Simulation summary

Q: What does r2SCAN give for the (C$_{\mathrm{i}}$–Ge$_{\mathrm{Si}}$) defect complex in Si (charge -1, Cs symmetry, atom: the defect's C, with 3 Si as neighbours)?
A: The on-site force constant (stiffest axis, with all other atoms held) is 36.5 eV/Å², the on-site force constant (middle axis, with all other atoms held) is 25.3 eV/Å² and the on-site force constant (softest axis, with all other atoms held) is 1.95 eV/Å².

Q: What does PBEsol ΔSCF on r²SCAN+rVV10 geometries give for an F atom (bonded to Si of the surface) of reacted NF3 (split into CH3F2N (with CH3 from the slab, with no bond to the surface) and F (on Si)) on α-cristobalite SiO$_{2}$(101) slab terminated by 2.4 Me3SiO and 2.4 OH groups per nm² of surface (at a coverage of 0.61/nm²) (remark: its lab check passed, but had no case like this; one of several forms of this termination; other products may be lower)?
A: The core-level F 1s binding energy (from the vacuum level of the adsorbate-free surface, calibrated to one measured line) is 690.93 eV.